First-principles data

formula; space group; method; result
Br1 I1 Zn1; Ima2; r²SCAN+rVV10; "hole effective mass along the b axis 1.1 m₀; hole effective mass along the c axis 1.6 m₀; a-axis hole mass m_h,a 1.7 m₀"
Mo1 Pd1; Pmma; DFT (r2SCAN); DOS(E_F) 0.75 per eV per atom
Fe1 N2 W1; P63/mmc; DFT (r2SCAN); "electric field gradient (EFG) V_zz at iron nuclei -1.64 ×10²¹ V/m²; Fe quadrupolar asymmetry parameter η_Q 0.00; electric field gradient (EFG) V_zz at tungsten nuclei -3.88 ×10²¹ V/m²; W quadrupolar asymmetry parameter η_Q 0.00; electric field gradient (EFG) V_zz at nitrogen nuclei -0.46 ×10²¹ V/m²; N quadrupolar asymmetry parameter η_Q 0.00"
PdAg4Au5; P4/mmm; DFT (r2SCAN); "ε′(633 nm) -13; absorptive part ε_2 of the complex permittivity for 633 nm light 7.8"
Ag1 O1 Te1 Y1; P4/nmm; DFT (r2SCAN); "number of 5s electrons per tellurium atom in filled states 1.8; occupied Te 5s band center relative to the valence band maximum -11.23 eV; number of 5p electrons per tellurium atom in filled states 4.8; occupied Te 5p band center relative to the valence band maximum -2.55 eV"
Ga3 Si3 Y10; P-62m; DFT (r2SCAN); volume per atom 25.6 A^3/atom
C14H26MgO20S2; P-1; r²SCAN+rVV10 shifted to the HSE06 gap; "direct optical absorption onset E_onset at 1 μm⁻¹ 4.21 eV; calculated excess of the optical onset over the energy gap 0.20 eV; direct optical absorption onset E_onset at 10 μm⁻¹ 4.29 eV; 589 nm absorption coefficient due to k-conserving transitions 0.00 per μm; ideal solar cell efficiency for a 0.5 μm thick absorber with direct absorption only 0.0 %"
Al1 Sc1 Sr2 Te5; Cmc21; r²SCAN+rVV10; "effective mass of electrons along the crystallographic a axis 0.27 m₀; electron m* (∥ c) 0.90 m₀; electron effective mass along the b axis 3.0 m₀"
La3Ga; P21/m; DFT (r2SCAN); "ε′(633 nm) -9.7; absorptive part ε_2 of the complex permittivity for 633 nm light 26"
Sr2Au2Zn; C2/m; DFT (r2SCAN); volume per atom 26.2 A^3/atom
Ir2 Sn3 Y3; Cmcm; DFT (r2SCAN); "perceptual lightness L* 71; color coordinate a* -1; CIELAB yellow-blue coordinate b* -4; metric chroma C*_ab 4"
H1 I1 Se1 Tl2; P21/m; r²SCAN+rVV10; "average Bader volume of Tl 30.6 Å³; average Bader volume of H 6.7 Å³; average Bader volume of Se 31.9 Å³; average Bader volume of I 45.9 Å³"
Ag1 F5 Rb1 Y1; C2/c; DFT (r2SCAN); E(VB) − E(VB−1) 0.00 eV
Ba2 Bi1 La1 O6; C2/m; DFT (r2SCAN); E(VB) − E(VB−1) 0.00 eV
Ta2Mo; I4/mmm; DFT (r2SCAN); DOS at E_F with SOC 0.90 per eV per atom
Ir4 La2 Sb3 Zn1; P-4m2; DFT (r2SCAN); "perceptual lightness L* 73; color coordinate a* 2; CIELAB yellow-blue coordinate b* -1; metric chroma C*_ab 2"
Zr5Bi; P-62m; DFT (r2SCAN); "reflectivity at 450 nm 58 %; reflectivity at 550 nm 57 %; reflectivity at 633 nm 61 %; reflectivity at 650 nm 61 %"
Ca1 Sn1; Cmcm; DFT (r2SCAN); "free-carrier plasma energy without interband screening 2.44 eV; lowest of the three principal unscreened plasma energies 2.01 eV; lowest plasmon frequency 12.07 eV; solar absorptance of an opaque sample 55 %; T_vis of a 10 nm film 26 %; width of the hyperbolic region 0.00 eV"
ordered K0.5Li0.5NpBr4; P-1; r²SCAN+rVV10; total magnetic moment per atom 0.67 μB per atom
Ga2 Y1 Zn5; Immm; DFT (r2SCAN); formation energy per atom -0.27 eV atom⁻¹
HfTi2C3; P-3m1; DFT (r2SCAN); "perceptual lightness L* 72; color coordinate a* 0.00; CIELAB yellow-blue coordinate b* 2; metric chroma C*_ab 2"
Ba2 Bi2 Pd1; C2/m; r²SCAN+rVV10; "imaginary part of the interband dielectric function at 0.5 eV 25; imaginary part of the interband dielectric function at 0.75 eV 16; imaginary part of the interband dielectric function at 1 eV 14; imaginary part of the interband dielectric function at 1.25 eV 11; imaginary part of the interband dielectric function at 1.5 eV 9.7; imaginary part of the interband dielectric function at 2 eV 11"
Ta3Mo; Cmmm; DFT (r2SCAN); "ε′(633 nm) -2.0; absorptive part ε_2 of the complex permittivity for 633 nm light 15"
Ge4 La2 Pd3 Pt1; P-4m2; DFT (r2SCAN); "plasma frequency ω_p 4.45 eV; rms electron group velocity at E_F 5.13 ×10⁵ m/s; ρ·λ 13.6 ×10⁻¹⁶ Ω m²; ω_p,min 2.75 eV; highest plasma frequency ω_p in any direction 5.09 eV; resistivity scaling figure of merit ρλ for the best axis 10.5 ×10⁻¹⁶ Ω m²"